Computed values

crystal & system & functional & remark & result \\
\hline
an O vacancy with added Cl near the interface of orthorhombic Hf0.5Zr0.5O2(100) on amorphous SiO2 & 0.7 Å into the orthorhombic Hf0.5Zr0.5O2 from interface 1 & HSE06 & one site in one model; this method missed its lab check & A$_{iso}$(91Zr) of the atom with the highest spin population, q = 0 84.0 MHz \\
V_O near the interfaces of a Hf$_{0.5}$Zr$_{0.5}$O$_2$/SiO$_2$ bilayer on Si(001) & 0.4 Å into the amorphous SiO2 from interface 3, the second interface of SiO2 with Hf0.5Zr0.5O2, at a site bonded to 1 Hf + 1 Si + 1 Zr & HSE06 & one site in one model; this method missed its lab check & A$_{iso}$(91Zr) of the atom with the highest spin population, q = +1 -130.3 MHz \\